Formula	Space group	Case	Functional	Remark	Result
ZrPd6Zn	P4/mmm	neutral Pd vacancy (site 2 of 2), 32-atom cell	optPBE-vdW	-	average DOS within approximately ±0.4 eV of the Fermi level 0.577 states/eV per atom
LaCoIrGe2	I-4m2	neutral La-on-Ir antisite, 25-atom cell	GGA-PBEsol	-	average DOS within approximately ±0.4 eV of the Fermi level 0.640 states/eV per atom
BiY2Te	R-3m	Se-for-Te substitution, 1/7 substitution	r²SCAN	-	average DOS within approximately ±0.4 eV of the Fermi level 0.413 states/eV per atom
Pd8Al7Ir	P1	middle pair	r²SCAN+SOC	doubtful: the average over energy may be far from the value at the Fermi level itself, and can even change the other way	average DOS within approximately ±0.4 eV of the Fermi level 0.368 states/eV per atom
TaNiSr2O6	I4/m	-	r²SCAN	-	average DOS within approximately ±0.4 eV of the Fermi level 0.154 states/eV per atom; spin polarization near EF 95.12 %; highest spin magnetic moment among all atomic sites 1.036 μ_B
NiRh3Ca2	R-3m	-	r²SCAN+rVV10+SOC	-	average DOS within approximately ±0.4 eV of the Fermi level 0.864 states/eV per atom
Zr2Si	I4/mcm	La-for-Zr substitution, 1/16 substitution	GGA-PBEsol	-	average DOS within approximately ±0.4 eV of the Fermi level 0.680 states/eV per atom
Pt5Mn	C2/m	-	HSE	not the ground state	average DOS within approximately ±0.4 eV of the Fermi level 0.597 states/eV per atom; spin polarization near EF -18.89 %; highest spin magnetic moment among all atomic sites 4.396 μ_B
Al2Sc6CN	I4/mmm	-	HSE	-	average DOS within approximately ±0.4 eV of the Fermi level 0.280 states/eV per atom
Sn2AgAu7Sb2	C2/m	neutral Au vacancy (12-fold site), simulation box of 24 atoms	DFT-LDA	-	average DOS within approximately ±0.4 eV of the Fermi level 0.421 states/eV per atom
Ba2Pt4NiGe3	P-4m2	-	TASK	-	average DOS within approximately ±0.4 eV of the Fermi level 0.672 states/eV per atom
Cu5Au6	Immm	Cd-for-Au substitution (next to 5 Au and 6 Cu), 1/18 substitution	HSE	-	average DOS within approximately ±0.4 eV of the Fermi level 0.229 states/eV per atom
Co3Cu	P3m1	-	BEEF-vdW	-	average DOS within approximately ±0.4 eV of the Fermi level 0.869 states/eV per atom; spin polarization near EF -63.20 %; highest spin magnetic moment among all atomic sites 1.650 μ_B
HgCs2F6	Fm-3m	neutral F vacancy, simulation box of 36 atoms	MS-B86bl	-	average DOS within approximately ±0.4 eV of the Fermi level 0.580 states/eV per atom
IrTaSi	Pnma	Zr-for-Ta substitution, 1/8 substitution	DFT-LDA	-	average DOS within approximately ±0.4 eV of the Fermi level 0.364 states/eV per atom
Ga3Ag3Mg	R-3	neutral Ag vacancy, simulation box of 28 atoms	HSE	-	average DOS within approximately ±0.4 eV of the Fermi level 0.230 states/eV per atom